Within HISS, RhSrKH6(110) surface (F-43m, cubic) (8.1 Å thick film) is found to have an ionization potential of 6.3 eV. Ru2MoSi (P4/mmm, tetragonal) was studied in PBEsol, where its cell volume per atom equals 13 A^3/atom. Within PBEsol, Sb substituting for Cu in SrCu2O3 (Cmmm) (1 in 12) is found to have an electronic DOS in a window of about ±0.4 eV centered on the Fermi energy of 0.295 states/eV per atom. Within HSE06, S substituting for Te (site 4 of 6) in CdHgTe2 (P3m1) (1 in 24) is found to have a calculated max. energy gap near E_F of 0.513 eV and a calculated energy of the lowest unoccupied state relative to the highest occupied state of 0.513 eV. Within BEEF-vdW, SnPdAuAg(110) surface (F-43m, cubic) (9.2 Å thick film) (remark: doubtful) is found to have an electronic DOS in a window of about ±0.2 eV centered on the Fermi energy of 0.325 states/eV per atom. Within HSE06, Zn2Cd3SeTe4 (Imm2, orthorhombic) is found to have an enthalpy of formation of -0.6 eV/atom. Within PBEsol, neutral antisite C on the Si sublattice (3-fold site) in GeSi4C5 (C2, monoclinic) (40-atom supercell, referenced to the pure elements) (remark: doubtful: the cell isn't fully relaxed) is found to have a formation enthalpy of 2.5 eV. Substitutional Al on the Ge site (site 2 of 2) in Ge2ZrTiO6 (R3m, rhombohedral) (1/6 substitution) was studied in DD-RSH-CAM, where its calculated max. energy gap near E_F equals 2.117 eV, its calculated energy of the lowest unoccupied state relative to the highest occupied state equals 2.117 eV, its M_tot per cell equals 1 μB and its largest single-site spin moment (m_max) equals 0.293 μB.